Simulation summary

HfO2 (Pca2₁), (111) thin film, 0% biaxial misfit strain, collective polarization reversal passing through the tetragonal structure; LDA (remark: not checked against measurements); switching barrier: 79.7 meV per formula unit; spontaneous polarization (half the charge switched along c): 56.8 μC/cm²
Er-substituted polar orthorhombic HfO2 with Er on 6.25% of cation sites and 1.56% of the O sites vacant to compensate it, σ = 0, Hf30Er2O63 SQS (one configuration), lowest path found for P reversal of 32 f.u., no constraint on the path; r²SCAN (remark: not checked against measurements); switching barrier: 56.1 meV per formula unit
polar orthorhombic (Pca21) HfO2 with La on 12.5% of the cation sites and Mo on 6.25% of the cation sites, stress-free, one quasi-random Hf26La4Mo2O64 cell, lowest unconstrained path found for polarization reversal in 32 formula units; LDA (remark: not checked against measurements; the path passes a structure below both polar states); switching barrier: 16.5 meV per formula unit
polar orthorhombic (Pca21) ZrO2 with Sc on 12.5% of the cation sites and F on 6.25% of the anion sites, σ = 0, Zr28Sc4O60F4 SQS (one configuration), lowest path found for P reversal of 32 f.u., no constraint on the path; r2SCAN+rVV10 (remark: not checked against measurements); switching barrier: 44.1 meV per formula unit
Mg-substituted polar orthorhombic HfO2 with Mg on 3.12% of cation sites and 1.56% of the O sites vacant to compensate it, (001) epitaxial film, +1% biaxial strain, alloy modeled by one Hf31MgO63 SQS, polarization reversal of 32 formula units along the lowest path found without constraints; HSE06 on r2SCAN+rVV10 geometries (remark: not checked against measurements; the path passes a structure below both polar states); switching barrier: 36.5 meV per formula unit
polar orthorhombic (Pca21) HfO2 with Nb on 6.25% of the cation sites and N on 3.12% of the anion sites, stress-free, one quasi-random Hf30Nb2O62N2 cell, uniform polarization reversal with oxygen crossing the cation planes, through Pbcm; LDA (remark: not checked against measurements); switching barrier: 161.7 meV per formula unit; energy of the reversed state relative to the start, with the dopants left in place: 4.4 meV per formula unit; spontaneous polarization (half the charge switched along c): 67.0 μC/cm²
polar orthorhombic (Pca21) ZrO2 with Ti on 3.12% of the cation sites, fully relaxed, one Zr31TiO64 SQS, uniform shift-across (SA) switching path through Pbcm, O passing through the cation planes; LDA (remark: not checked against measurements); switching barrier: 124.0 meV per formula unit; energy of the reversed state relative to the start, with the dopants left in place: 0.1 meV per formula unit; spontaneous polarization (half the charge switched along c): 66.3 μC/cm²
La-substituted polar orthorhombic Hf0.5Zr0.5O2 with La on 6.25% of cation sites and 1.56% of the O sites vacant to compensate it, ε = +3% (biaxial), (111) film, Hf15Zr15La2O63 SQS supercell, uniform P reversal, oxygen moving across the cation planes via a Pbcm structure; HSE06 on r2SCAN+rVV10 geometries (remark: not checked against measurements); switching barrier: 180.0 meV per formula unit